Computed values

Ga2HgS2Se2 (P1, triclinic) by PBEsol+D3 -> average electron effective mass 0.14 m₀